## Co2 Cu1 Ni1 [P-6m2]
PBEsol results
ρ: 9.372 g/cm³
mean nearest-neighbour (NN) spacing: 2.438 Å
unit-cell edge length a: 2.459 Å
c lattice constant: 8.127 Å
mean distance d_avg of the 12 nearest atoms from the Cu site: 2.492 Å